Simulation summary

gaseous Zr(CH2Ph)Cl3, name: (benzyl)trichlorozirconium by ωB97M-V//ωB97X-D3(BJ) → Zr 4d share of the extra electron's orbital in the rearranged anion 49 %, C 2p share of the extra electron's orbital in the rearranged anion 30 %, Cl 3p share of the extra electron's orbital in the rearranged anion 9 %, share of the extra electron's orbital in the rearranged anion that lies outside the free atoms' occupied shells 8 %, root-mean-square radius of the extra electron's orbital in the rearranged anion 2.2 Å